DFT results

a-InGaZnO4 obtained at a quenching rate of 3 K ps⁻¹, O atom (bonded to 2 In, 1 Ga and 1 Zn; 3.26 Å from the defect) at an O vacancy (charge 0; the missing O was bonded to 1 In, 1 Ga and 2 Zn; nearest metals In at 1.5 Å, Ga at 1.8 Å, Zn at 2.2 Å, Zn at 2.7 Å and Ga at 3.5 Å) | r2SCAN meta-GGA (remark: not checked against measurements; a learned potential made the glass; includes a lasting rearrangement of the glass; with the core hole its sign may differ) | initial-state O 1s core-level binding energy shift relative to the O average in the defect-free film: -0.06 eV | O 1s binding energy shift without final-state effects, relative to the same atom in the absence of the defect: 0.14 eV
a-In-Ga-O (cation ratio In:Ga = 1:5), O atom (of a hydroxyl; neighbours Ga at 1.85 Å (which has 4 O), Ga at 1.97 Å (5 O); H at 1.019 Å; 1.02 Å from the defect) at interstitial H (charge -1; as a hydroxyl; nearest metals Ga at 2.5 Å, Ga at 2.5 Å, Ga at 2.7 Å, Ga at 3.0 Å and Ga at 3.1 Å) | r2SCAN meta-GGA (remark: not checked against measurements; a learned potential made the glass; metals trap two of the electrons, and in HSE06 such forms are almost never as stable as charge +1; includes a lasting rearrangement of the glass; without the cell's charged background, about 0.2 eV higher per unit of positive charge; with the core hole its sign may differ) | initial-state O 1s core-level binding energy shift relative to the O average in the defect-free film: 0.10 eV | O 1s binding energy shift without final-state effects, relative to the same atom in the absence of the defect: 0.42 eV
In-Ga-Zn oxide (amorphous, 2:1:3 metal atomic ratio), O atom (bonded to 2 In, 1 Ga and 1 Zn; 3.83 Å from the defect) at an O vacancy holding one H (charge +1; as H on metal; the missing O was bonded to 1 In and 2 Zn; nearest metals Zn at 2.0 Å, Zn at 2.2 Å, In at 2.5 Å, Zn at 3.0 Å and In at 3.1 Å) | r2SCAN meta-GGA (remark: not checked against measurements; a learned potential made the glass; without the cell's charged background, about 0.2 eV higher per unit of positive charge; with the core hole its sign may differ) | initial-state O 1s core-level binding energy shift relative to the O average in the defect-free film: 0.23 eV | O 1s binding energy shift without final-state effects, relative to the same atom in the absence of the defect: -0.25 eV
a-In-Ga-O (cation ratio In:Ga = 3:1), O atom (bonded to 3 In and 1 Ga; 3.77 Å from the defect) at interstitial H (charge -1; as a hydroxyl; nearest metals In at 2.6 Å, In at 2.8 Å, In at 2.8 Å, In at 2.9 Å and Ga at 3.0 Å) | r2SCAN meta-GGA (remark: not checked against measurements; a learned potential made the glass; the structure isn't a minimum in HSE06; it may ionize in a larger cell; metals trap two of the electrons, and in HSE06 such forms are almost never as stable as charge +1; includes a lasting rearrangement of the glass; without the cell's charged background, about 0.2 eV higher per unit of positive charge; with the core hole its sign may differ) | initial-state O 1s core-level binding energy shift relative to the O average in the defect-free film: 0.17 eV | O 1s binding energy shift without final-state effects, relative to the same atom in the absence of the defect: -0.02 eV
amorphous Ga-Zn oxide (Ga:Zn = 1:5), O atom (bonded to 1 Ga and 2 Zn; to 1 Ga and 3 Zn without the defect; 3.70 Å from the defect) at an O vacancy (charge +2; the missing O was bonded to 1 Ga and 2 Zn; nearest metals Zn at 2.0 Å, Ga at 2.0 Å, Zn at 2.5 Å, Zn at 3.2 Å and Ga at 3.2 Å) | r2SCAN meta-GGA (remark: not checked against measurements; a learned potential made the glass; without the cell's charged background, about 0.2 eV higher per unit of positive charge; with the core hole its sign may differ) | initial-state O 1s core-level binding energy shift relative to the O average in the defect-free film: 0.21 eV | O 1s binding energy shift without final-state effects, relative to the same atom in the absence of the defect: -0.17 eV
amorphous form of Ga2O3, O atom (bonded to 3 Ga; 3.94 Å from the defect) at interstitial H (charge -1; as a hydroxyl; nearest metals Ga at 2.4 Å, Ga at 2.7 Å, Ga at 3.6 Å, Ga at 3.7 Å and Ga at 3.7 Å) | r2SCAN meta-GGA (remark: not checked against measurements; a learned potential made the glass; metals trap two of the electrons, and in HSE06 such forms are almost never as stable as charge +1; without the cell's charged background, about 0.2 eV higher per unit of positive charge; with the core hole its sign may differ) | initial-state O 1s core-level binding energy shift relative to the O average in the defect-free film: -0.23 eV | O 1s binding energy shift without final-state effects, relative to the same atom in the absence of the defect: -0.12 eV
In-Ga-Zn oxide (amorphous, 2:2:1 metal atomic ratio), O atom (bonded to 1 In, 1 Ga and 1 Zn; 3.36 Å from the defect) at interstitial H (charge +1; as a hydroxyl; nearest metals Ga at 2.3 Å, Ga at 2.5 Å, Ga at 2.6 Å, In at 2.7 Å and In at 3.5 Å) | r2SCAN meta-GGA (remark: not checked against measurements; a learned potential made the glass; includes a lasting rearrangement of the glass; without the cell's charged background, about 0.2 eV higher per unit of positive charge; with the core hole its sign may differ) | initial-state O 1s core-level binding energy shift relative to the O average in the defect-free film: 0.02 eV | O 1s binding energy shift without final-state effects, relative to the same atom in the absence of the defect: 0.10 eV
In-Ga-Zn oxide (amorphous, 5:1:3 metal atomic ratio), O atom (bonded to 2 In and 1 Ga; 2.67 Å from the defect) at an O vacancy holding two H (charge +2; as one H on metal and a hydroxyl; the missing O was bonded to 3 In and 1 Ga; nearest metals Ga at 1.8 Å, In at 2.3 Å, In at 2.3 Å, In at 2.3 Å and In at 3.5 Å) | r2SCAN meta-GGA (remark: not checked against measurements; a learned potential made the glass; without the cell's charged background, about 0.2 eV higher per unit of positive charge; with the core hole its sign may differ) | initial-state O 1s core-level binding energy shift relative to the O average in the defect-free film: 0.50 eV | O 1s binding energy shift without final-state effects, relative to the same atom in the absence of the defect: 0.55 eV
a-In-Ga-O (cation ratio In:Ga = 1:2), O atom (bonded to 2 In and 2 Ga; to 2 In and 1 Ga without the defect; 3.47 Å from the defect) at interstitial H (charge -1; as a hydroxyl; nearest metals Ga at 2.3 Å, Ga at 2.6 Å, Ga at 2.7 Å, In at 2.8 Å and Ga at 3.1 Å) | r2SCAN meta-GGA (remark: not checked against measurements; a learned potential made the glass; metals trap two of the electrons, and in HSE06 such forms are almost never as stable as charge +1; includes a lasting rearrangement of the glass; without the cell's charged background, about 0.2 eV higher per unit of positive charge; with the core hole its sign may differ) | initial-state O 1s core-level binding energy shift relative to the O average in the defect-free film: 0.26 eV | O 1s binding energy shift without final-state effects, relative to the same atom in the absence of the defect: 0.70 eV
In-Ga-Zn oxide (amorphous, 4:2:3 metal atomic ratio), O atom (bonded to 3 In and 1 Ga; 3.06 Å from the defect) at an O vacancy (charge 0; the missing O was bonded to 2 In and 1 Ga; nearest metals Ga at 1.6 Å, In at 1.8 Å, In at 1.9 Å, In at 3.1 Å and Ga at 3.3 Å) | r2SCAN meta-GGA (remark: not checked against measurements; a learned potential made the glass; with the core hole its sign may differ) | initial-state O 1s core-level binding energy shift relative to the O average in the defect-free film: 0.38 eV | O 1s binding energy shift without final-state effects, relative to the same atom in the absence of the defect: -0.04 eV
In-Ga-Zn oxide (amorphous, 2:1:1 metal atomic ratio), O atom (bonded to 1 In, 2 Ga and 1 Zn; 3.95 Å from the defect) at interstitial H (charge -1; as H on metal; nearest metals Ga at 1.6 Å, In at 2.1 Å, Ga at 2.9 Å, Ga at 3.3 Å and Ga at 3.7 Å) | r2SCAN meta-GGA (remark: not checked against measurements; a learned potential made the glass; usually not the lowest form at this charge; includes a lasting rearrangement of the glass; without the cell's charged background, about 0.2 eV higher per unit of positive charge; with the core hole its sign may differ) | initial-state O 1s core-level binding energy shift relative to the O average in the defect-free film: 0.22 eV | O 1s binding energy shift without final-state effects, relative to the same atom in the absence of the defect: -0.06 eV
amorphous form of In2O3, O atom (bonded to 3 In; 3.16 Å from the defect) at an O vacancy holding two H (charge 0; as two H on metals; the missing O was bonded to 4 In; nearest metals In at 2.0 Å, In at 2.2 Å, In at 2.3 Å, In at 2.6 Å and In at 3.7 Å) | r2SCAN meta-GGA (remark: not checked against measurements; a learned potential made the glass; with the core hole its sign may differ) | initial-state O 1s core-level binding energy shift relative to the O average in the defect-free film: -0.09 eV | O 1s binding energy shift without final-state effects, relative to the same atom in the absence of the defect: 0.09 eV